Computed values

crystal  space group  case  method  remark  result
ferroelectric orthorhombic HfO$_2$  -  Al substituting for Hf adjacent to Y substituting for Hf, charge -1, spin 1/2, about C1 symmetry, nucleus: O with 1 Al at 1.99 Å, 2 Hf at 2.06 to 2.19 Å and 1 O at 2.28 Å, 2.28 Å from the atom with the most spin  PBEsol on HSE06 geometries  this charge is never the stable one; the electron may be partly the host's own  ¹⁷O isotropic hyperfine coupling constant -36.8 MHz; ¹⁷O anisotropic hfi parameter (A∥ − a)/2 -47.0 MHz; ¹⁷O quadrupole coupling constant -3.82 MHz; net spin within the atom's Voronoi cell 0.301 electrons
sapphire (Al$_2$O$_3$)  -  N substituting for O adjacent to a Cu interstitial defect, charge +3, spin 3/2, about C1 symmetry, nucleus: O with 4 Al at 1.89 to 2.17 Å and 1 Cu at 1.93 Å, 2.75 Å from the atom with the most spin  HSE06  -  ¹⁷O isotropic hyperfine coupling constant -14.7 MHz; ¹⁷O anisotropic hfi parameter (A∥ − a)/2 -9.13 MHz; net spin within the atom's Voronoi cell 0.154 electrons; local s-channel spin population (PAW-sphere projection) 0.006 electrons; site-projected net spin of p character (PAW sphere) 0.135 electrons
monoclinic ZrO2  P21/c  Mo on Zr's site, charge -1, spin 3/2, about C1 symmetry, nucleus: O with 2 Zr at 2.04 to 2.12 Å and 1 Mo at 2.12 Å, 2.12 Å from the atom with the most spin  DD-PBE0 on HSE06 geometries  -  ¹⁷O isotropic hyperfine coupling constant 2.26 MHz; ¹⁷O anisotropic hfi parameter (A∥ − a)/2 1.22 MHz; ¹⁷O quadrupole coupling constant -2.06 MHz; net spin within the atom's Voronoi cell 0.067 electrons